First-principles data

Within LDA, wz-ZnO with Zr and compensating vacancies on 2.08% and 2.08% of the cation lattice sites, respectively (stress-free, one quasi-random Zn46ZrO48 cell) (remark: the same calculation in r2SCAN+rVV10 missed its lab check) is found to have an optical dielectric constant normal to the c-axis of 4.97 and an ε∞ parallel to c of 5.02. Within optB88-vdW on rev-vdW-DF2 geometries, an ordered monolayer of the amine C18H39N (R-NH2 → RNH2*, R = octadecyl) on clean Pd(111) (5.09 molecules per nm², 1 per cell) (remark: this kind of calculation missed its lab check; r2SCAN+rVV10's magnetism here may be an artefact; such changes were mostly too negative; noisy by about 0.05 eV) is found to have an overlayer-induced change in work function ΔW of -3.27 eV. Within TASK on r2SCAN geometries, MgZnO2 (Pmc2₁) with 3.12% Nb on the Mg site, 6.6×10²⁰ Nb atoms/cm³ (ordered alloy, periodic array of neutral dopants, at the undoped r2SCAN lattice, no spin-orbit coupling) (remark: the same calculation in HSE06 missed its lab check) is found to have a calculated energy gap change due to doping, between the band edges of host character of -0.076 eV. Al(C2H5)3 adsorbed on Al-terminated RuAl(100) precovered with 2.5 Me-amd per nm² (1.61 nm² cell, Me-amd: N,N'-dimethylacetamidinate) was studied in rev-vdW-DF2, where its net Bader charge of the adsorbate equals -0.39 e, its ΔΦ (after minus before adsorption) equals 0.23 eV and its highest harmonic vibrational frequency of the adsorbate equals 3007 cm⁻¹. Within r2SCAN+rVV10, the reaction Sn(SCH3)* + CH3SH(g) → Sn(SCH3)2* + H* (on O) at a top Sn atom (originally bonded to 5 O) on bare rutile SnO2(110) (1.29 nm² cell) (remark: not checked against measurements; a state may be metastable; sensitive to the slab's thickness) is found to have a reaction energy of the ligand's uptake of -0.65 eV. Within rev-vdW-DF2, the reaction Ir(EtCp)(chd)* + O* → Ir(cyclo[CH2CHCHCHCHCH])(EtCp)* + OH* on Ir(211) precovered with 7.7 O per nm² (1.82 nm² cell, chd: 1,3-cyclohexadiene) (remark: this method missed its lab check on clean surfaces' barriers; the clean surface's cell may differ in width; it binds differently on the clean surface) is found to have a transition-state energy relative to that on the clean surface, both referenced to the gas phase of 3.50 eV. Within HSE06, the V_O + 2H defect close to the HfO2/Ge(001) interface (0.4 Å into the amorphous HfO2 from interface 1, the upper (001) face of Ge against HfO2) (remark: one site in one model; includes a wider rearrangement of the stack; not checked against measurements) is found to have a binding energy of 2 H relative to free atoms (positive = bound), in charge state 0 before and after of 5.57 eV and an energy gained on binding 2 isolated hydrogen atoms, Fermi level at the CBM of Ge of 5.57 eV. Pt replacing Ga in CuAu-I ordered In0.5Ga0.5As in P-4m2, #115 (In and Ga in alternate (001) planes (the real alloy is mostly random), charge -1, atom: In with 4 As at 2.63 to 2.65 Å, 4.1 Å from the defect) was studied in r2SCAN, where its QTAIM atomic charge of In in the ground state equals 0.69 e and its In Bader charge variation ΔQ with respect to the perfect lattice equals -0.02 e. A surface Hf atom (bonded to 6 O, and to Cl of the adsorbate; 1.3 Å below the adsorbate-free surface's top heavy atom; one of 2 alike) beside reacted SiH3Cl (split into SiH3 (on O) and Cl (on Hf)) on pristine (-111) facet of m-HfO2 (coverage 0.76 per nm²) was studied in r2SCAN ΔSCF on r2SCAN+rVV10 geometries (remark: its lab check passed, but had no case like this; other products may be lower; less sure for a transition metal in a compound), where its Hf 4f7/2 binding energy shift relative to the substrate peak equals 0.15 eV, its Hf 4f7/2 BE shift from the substrate line (initial-state part only) equals 0.11 eV and its Hf 4f7/2 XPS shift due to final-state effects, measured from the substrate's own peak equals 0.04 eV. Within optB88-vdW//rev-vdW-DF2, the reaction CH3CH2OH* → CH2CH2OH* + H* on Mo(110) precovered with 2.3 acac per nm² (1.75 nm² cell, acac: acetylacetonate) (remark: not checked against measurements; the layer has a lower arrangement that the search missed) is found to have a reaction energy relative to isolated adsorbed species, without coadsorbate interactions of 0.03 eV. Within DD-PBE0 on HSE06 geometries, Zr on Mg's site in MgO in Fm-3m (charge +1, spin 1/2, about D4h symmetry, nucleus: Zr with 6 O at 2.10 to 2.18 Å, part of the defect and with the most spin) (remark: hardly checked against measurements for such a metal; the orbital term is left out, and may be large; the isotropic part lacks core polarization) is found to have an axial hyperfine parameter b of ⁹¹Zr (defined by A∥ = a + 2b) of 25.1 MHz. Within r2SCAN+rVV10, the reaction N-H* + Ga(NMe2)3 → N-Ga(NMe2)2* + HNMe2 (first ligand exchange) on β-Si3N4(0001) with 6.0 NH2 and 6.0 NH per nm² (1.50 nm² cell) is found to have a vacuum-aligned highest occupied eigenvalue of the initial slab of -4.24 eV, a lowest unoccupied eigenvalue of the slab prior to the step (E_vac = 0) of -0.55 eV and a transition-state shift in the cell's outward dipole with respect to the surface before the reaction step of -0.23 e Å. A pair made of Ga replacing Al and a N interstitial in AlN (charge +1, spin 1, about Cs symmetry, nucleus: Al with 4 N at 1.84 to 1.88 Å, 2.62 Å from the atom with the most spin, mean of 2 alike) was studied in r2SCAN on HSE06 geometries, where its ²⁷Al CQ equals 12.3 MHz and its Voronoi spin population of the atom equals 0.026 electrons. A pair made of Al replacing Si and B replacing Si in sinoite (Si2N2O) (charge -1, spin 1/2, about C1 symmetry, nucleus: Si with 1 O at 1.62 Å and 3 N at 1.70 to 1.77 Å, 1.77 Å from the atom with the most spin) was studied in HSE06 (remark: the isotropic part lacks core polarization), where its ²⁹Si A-tensor principal component of least magnitude equals 30.1 MHz, its median-magnitude eigenvalue of A(²⁹Si) equals 30.7 MHz and its ²⁹Si principal hyperfine coupling constant of largest magnitude equals 31.5 MHz. Within DD-PBE0 on HSE06 geometries, Mn replacing Si in zinc-blende Si0.5Ge0.5 in F-43m, #216 (an ordered alloy, charge 0, spin 3/2, about C3v symmetry, nucleus: Mn with 4 Ge at 2.45 to 2.51 Å, part of the defect and with the most spin) (remark: not checked against measurements; may be spin-contaminated; sensitive to the k-mesh; rough, as it's sensitive to the k-mesh) is found to have a ⁵⁵Mn NQCC (eQV_zz/h) of -56.0 MHz. The etch step (*O)SiF3 + FNO(g) → *ONO + SiF4(g) (FNO breaking the last Si-O back bond; once the site has reacted with 2 HF) on amorphous SiO2 with an areal fluorine density of 4.1 atoms/nm² (at the Si that starts bonded to F at 1.56, F at 1.57, F at 1.57 and O at 1.60 Å, whose 1.60 Å bond breaks, 1.45 nm² cell) was studied in rev-vdW-DF2//r2SCAN+rVV10 (remark: not checked against measurements; a better way to the gas may need less; one patch of a glass that a learned potential made; one site of one small amorphous model; the surface is metastable, as it has a lower form), where its energy required to desorb the volatile reaction product equals 0.04 eV. the gas-phase oxidative addition Ru(PhEt) + PH3 → RuH(PhEt)(PH2) (PhEt: ethylbenzene) was studied in PBE0-D3(BJ)//ωB97X-D3(BJ) (ωB97X-V for some structures) (remark: the same calculation in ωB97M-V missed its lab check on transition metals' reaction enthalpies), where its H(products) − H(reactants) at 298 K equals -224.9 kJ mol⁻¹. Within HSE06 on r2SCAN geometries, an In atom (bonded to 5 O; 3.71 Å from the defect) at an O vacancy holding one H (charge +1; as H on metal; the missing O was bonded to 3 In and 1 Zn; nearest metals In at 2.1 Å, In at 2.2 Å, In at 2.6 Å, Zn at 3.3 Å and In at 3.4 Å) in amorphous In-Zn oxide (In:Zn = 5:1) (remark: such values missed their lab check, which had only other elements; a learned potential made the glass; the sign means little, as η is near 1) is found to have a quadrupole coupling constant C_Q of ¹¹⁵In of 124 MHz. Within r2SCAN, an O atom (bonded to 2 Ga and 1 Zn; 2.88 Å from the defect) at an O vacancy holding two H (charge 0; as two H on metals; the missing O was bonded to 2 Ga and 1 Zn; nearest metals Ga at 1.7 Å, Ga at 1.9 Å, Zn at 2.0 Å, Zn at 3.0 Å and Ga at 3.1 Å) in amorphous GaZnO_x (Ga/Zn = 2/1) (remark: such values missed their lab check; a learned potential made the glass) is found to have a C_Q(¹⁷O) of 6.15 MHz and an EFG tensor asymmetry of 0.10. Within r2SCAN ΔSCF on r2SCAN+rVV10 geometries, an O atom (bonded to 2 H, and to Ti of the surface; donating 2 H bonds to O) of intact adsorbed H2O on clean anatase TiO2(101) (coverage 0.86 per nm²) is found to have an O 1s core ionization energy (relative to the vacuum level of the surface with no adsorbate, calibrated using one experimental peak) of 539.38 eV, an O 1s binding energy shift relative to the substrate peak of 3.80 eV, an O 1s BE shift from the substrate line (initial-state part only) of 1.18 eV and an O 1s XPS shift due to final-state effects, measured from the substrate's own peak of 2.62 eV. A Ga atom (bonded to 4 O; to 5 O without the defect; 2.51 Å from the defect) at an O vacancy (charge 0; the missing O was bonded to 3 Ga; nearest metals Ga at 1.4 Å, Ga at 1.7 Å, Ga at 2.5 Å, Ga at 3.3 Å and Ga at 3.4 Å) in amorphous Ga2O3 was studied in LAK on r2SCAN geometries (remark: such values missed their lab check; a learned potential made the glass), where its NQCC C_Q for Ga-71 equals 14.5 MHz. The Mo interstitial in 4H-SiC (4H polytype, charge +3, spin 3/2, about C3v symmetry, nucleus: C with 4 Si at 1.88 to 2.06 Å and 1 Mo at 2.11 Å, 2.11 Å from the atom with the most spin, mean of 3 alike) was studied in HSE06 (remark: the ground state is unsure), where its principal ¹³C hyperfine coupling constant of smallest magnitude equals 3.57 MHz, its ¹³C hyperfine tensor eigenvalue with the second-largest absolute value equals -4.35 MHz, its largest-magnitude principal component of the carbon-13 HFC tensor equals 6.38 MHz and its core spin-polarisation contribution to the ¹³C Fermi contact term equals -7.71 MHz. the breaking of the Si-N bond by OH⁻(aq) in SiN_x modeled as the cluster Si(OH)3-NHSiH3 (no further explicit waters, etchant at 1 mol/L, associative path) was studied in LC-ωPBE-D3(BJ)/SMD//B3LYP-D4 (remark: this method missed its lab check; with so few waters the separated reactants lie too high, so the etchant seems too reactive), where its Gibbs energy change ΔG for forming the prereaction complex from the separated reactants at 25 °C equals -48.7 kJ mol⁻¹, its activation free energy from the separated reactants to the first transition state (Si–O bond formation) at 25 °C equals 10.4 kJ mol⁻¹, its G(adduct intermediate) − G(separated reactants) at 25 °C equals -32.0 kJ mol⁻¹, its ΔG_TS2 (Si-N breaking + H transfer, T = 25 °C, relative to the free reactants) equals 29.7 kJ mol⁻¹ and its Gibbs free energy of the product complex relative to the separated reactants at 25 °C equals -56.8 kJ mol⁻¹. A pair made of Sr replacing Hf and Ti replacing Hf in ordered Hf0.5Zr0.5O2 in Pc, #7 (an ordered alloy, in its lowest form at each charge) was studied in r2SCAN (remark: the pair may not be bound; the supercell may bias an open shell's anisotropy; not checked against measurements), where its lowest principal elastic dipole moment at charge -3 and EF = Ev (positive sign: defect expands the lattice) equals 13.9 eV, its median eigenvalue of Pij for q = -3 and EF = Ev (positive = lattice expansion) equals 21.1 eV and its most positive principal value of the elastic dipole tensor for charge state -3, Fermi level pinned at the VBM (positive for an expansive defect) equals 29.5 eV.